Simulation summary

We ran a collision-limit estimate on PBE0-D3(BJ) on the gas-phase reaction SnHI3 → SnI3 + H (remark: not checked against measurements) and found that its log10 of an upper bound on the high-pressure rate constant in s⁻¹ (200 °C) is -10.7, its log10 of an upper bound on the high-pressure rate constant in s⁻¹ (300 °C) is -5.9 and its log10 of an upper bound on the high-pressure rate constant in s⁻¹ (400 °C) is -2.6.
We ran rev-vdW-DF2 on the bond scission of adsorbed CH3N that gives CH3* and N* on molybdenum (111) and found that its C-N distance in the transition state (breaking bond) is 1.94 Å, its magnitude of the transition state's imaginary frequency (rigid slab) is 556 cm-1, its net Bader charge on the adsorbate in the transition state is -1.19 e and its zero-point correction to the forward barrier is -0.09 eV.
We ran DFT (r2SCAN) on Tc on Si's site in zinc-blende SiGe in F-43m (an ordered alloy, charge -1) (remark: such values missed their lab check; one k-point can split like atoms by about 0.3 eV; the frozen core may make Si's shifts 10 to 20% too large) and found that its initial-state Si 2p binding-energy shift from the perfect crystal (mean over 12 atoms 3.9 Å from the defect's centre) is -0.33 eV.
When an O atom (bonded to 1 B at 1.37 Å and 1 Si at 1.65 Å with an angle of 131°; bonded to the added B; 2.0 Å into the amorphous SiO2 from the interface) at a Si dangling bond (backed by three O) with B in place of the Si (charge 0; 3.3 Å into the amorphous SiO2 from the interface) in a stack of Si(001)–SiO2 interface is calculated with r2SCAN ΔSCF on HSE06 geometries (remark: atoms' shifts narrowly missed their lab check; one small model of the interface), the core-level O 1s binding-energy shift (relative to the same atom without the defect) is 0.32 eV.
When the gas-phase reaction TiEt4 → TiEt3 + Et is calculated with CCSD(T)//PBE0-D3(BJ), the bond dissociation enthalpy at 298 K is 261.6 kJ/mol.
We ran binary-encounter-Bethe (BEB) theory on Hartree-Fock orbitals with an ωB97M-V threshold on gaseous MeCHO (name: acetaldehyde) (remark: not checked against measurements) and found that its electron energy at the peak of the ionization cross section is 86 eV.
We ran rev-vdW-DF2 on CH3C(N)NCH(CH)CH2 on Al/Co-terminated CoAl(110) and found that its shortest bond from adsorbate C to surface Co is 1.96 Å, its shortest bond from adsorbate C to surface Al is 2.05 Å, its shortest bond from adsorbate N to surface Al is 1.89 Å, its shortest bond from adsorbate N to surface Co is 1.89 Å, its longest C-C bond length within the adsorbate is 1.60 Å and its longest C-N bond length within the adsorbate is 1.50 Å.
We ran transition-state theory on rev-vdW-DF2//r2SCAN+rVV10 on the etch step *Zr + *OH + HBr(g) → *Zr-Br + H2O(g) (HBr turning OH into H2O; once the site has reacted with 1 HBr) on clean m-ZrO2(-111) (1.33 nm² slab cell) (remark: not checked against measurements) and found that its log10 of the rate of crossing the barrier in s⁻¹ (from the gas at 1 Torr, per free site, 600 °C) is 4.2, its log10 of the rate constant of crossing the barrier in s⁻¹ (from the adsorbed state, 25 °C) is 11.3, its log10 of the rate constant of crossing the barrier in s⁻¹ (from the adsorbed state, 250 °C) is 11.6 and its log10 of the rate constant of crossing the barrier in s⁻¹ (from the adsorbed state, 600 °C) is 11.8.
We ran B2GP-PLYP-D3(BJ)//ωB97X-D3(BJ) on the gas-phase dissociative ionization e⁻ + BMe(AsH3) → B(AsH3)⁺ + CH3 + 2 e⁻ (remark: not checked against measurements; a ground state's spin is unsure) and found that its thermochemical threshold energy at 0 K is 10.44 eV.
When HfO2 (polar orthorhombic, No. 29) doped with Sc and Ta on 12.5% and 12.5% of the cation sites respectively (zero stress, single Hf24Sc4Ta4O64 SQS, lowest-energy unconstrained switching path found, 32 f.u. reversed) is calculated with HSE06 on r2SCAN+rVV10 geometries (remark: not checked against measurements), the switching barrier is 63.0 meV per formula unit.
When dissolved Cu in Ta4N3 in I4/mmm (an ordered alloy, rich limits set by the pure elements or spontaneous vacancies, ignoring other compounds) is calculated with RPBE on r2SCAN geometries (remark: the same calculation in r2SCAN missed its lab check), the equilibrium activation energy of diffusion by Ta vacancies, from its most stable site (Ta-rich) is 3.85 eV and the equilibrium activation energy of diffusion by Ta vacancies, from its most stable site (N-rich) is 3.76 eV.
We ran hybrid DFT (HSE06) on amorphous indium gallium zinc oxide (In:Ga:Zn = 3:1:2 in atomic ratio) with interstitial oxygen (site relaxing to a peroxide at q = 0, d(O–Ga) = 1.92 Å and d(O–Zn) = 1.98 Å on the first O, d(O–Ga) = 2.02, 2.09 Å on the second) (remark: a learned potential made the glass; not checked against measurements, and a related check on crystals missed; a single hole may be bound too weakly; one site in one model) and found that its effective correlation energy U is -1.61 eV.